First-principles data

compound & symmetry & functional & result \\
\hline
Ac$_{3}$Ga$_{5}$InO$_{14}$ & P321 & DFT-r2SCAN & average QTAIM charge of In 1.98 e; average QTAIM charge of Ga 1.92 e; average QTAIM charge of Ac 2.36 e; average QTAIM charge of O -1.33 e \\
AuGd$_{3}$Mg$_{3}$Tl$_{2}$ & P$\bar{6}$2m & DFT-r2SCAN & average QTAIM charge of Gd 1.42 e; average QTAIM charge of Mg 1.36 e; average QTAIM charge of Au -3.37 e; average QTAIM charge of Tl -2.47 e \\
Ac$_{2}$CaO$_{6}$Pt & P2$_{1}$/c & DFT-r2SCAN & average QTAIM charge of Ca 1.53 e; average QTAIM charge of Pt 1.55 e; average QTAIM charge of Ac 2.27 e; average QTAIM charge of O -1.27 e \\
ClKO$_{3}$Pu & Cmcm & r2SCAN+U & average QTAIM charge of K 0.89 e; average QTAIM charge of Pu 2.70 e; average QTAIM charge of Cl -0.76 e; average QTAIM charge of O -0.94 e \\
Pb2EuAtF5 & P4/nmm & DFT-r2SCAN & average QTAIM charge of Pb 1.44 e; average QTAIM charge of Eu 1.77 e; average QTAIM charge of At -0.62 e; average QTAIM charge of F -0.81 e \\
ScCoGe & Pnma & DFT-r2SCAN & average QTAIM charge of Sc 1.55 e; average QTAIM charge of Co -0.60 e; average QTAIM charge of Ge -0.95 e \\
LaP$_{2}$Zr & R$\bar{3}$m & DFT-r2SCAN & average QTAIM charge of La 1.58 e; average QTAIM charge of Zr 1.83 e; average QTAIM charge of P -1.70 e \\
Mn$_{2}$NiPt$_{8}$ & C2/m & DFT-r2SCAN & average QTAIM charge of Mn 1.05 e; average QTAIM charge of Ni 0.54 e; average QTAIM charge of Pt -0.33 e \\